Simulation summary

| Compound | Theory | Remark | Theoretical dielectric film band gap (Eg) [eV] |
|---|---|---|---|
| a-Si0.7Y0.3O1.85/GaN interface | dielectric-dependent PBE0 | a learned potential made the glass | 7.81 |
| a-Al0.5Hf0.5O1.07N0.46/GaN interface | dielectric-dependent PBE0 | a learned potential made the glass | 4.77 |
| a-Mg0.7Al0.3O1.15/4H-SiC interface | dielectric-dependent PBE0 | a learned potential made the glass | 6.15 |
| a-Mg2Nb2O7/GaN interface | dielectric-dependent PBE0 | a learned potential made the glass | 5.68 |
| amorphous Hf0.6Ta0.4O1.6N0.4 on GaN | dielectric-dependent PBE0 | a learned potential made the glass | 4.42 |
| a-Nd0.5Zn0.5O0.91N0.23/GaN interface | dielectric-dependent PBE0 | a learned potential made the glass; 4f levels left out | 3.15 |
| a-Ta0.7Mg0.3O2.05/4H-SiC interface | dielectric-dependent PBE0 | a learned potential made the glass | 5.97 |
| a-Ta0.6Zn0.4O1.9/GaN interface | dielectric-dependent PBE0 | a learned potential made the glass | 5.71 |
| a-Al0.9Si0.1O1.55/GaN interface | dielectric-dependent PBE0 | a learned potential made the glass | 7.50 |
| a-Mg2Ta2O7/4H-SiC interface | dielectric-dependent PBE0 | a learned potential made the glass | 6.29 |
| amorphous P0.7Hf0.3O2.35 on GaN | dielectric-dependent PBE0 | a learned potential made the glass | 8.91 |
| a-Al0.5Hf0.5O1.27N0.32/GaN interface | dielectric-dependent PBE0 | a learned potential made the glass | 5.51 |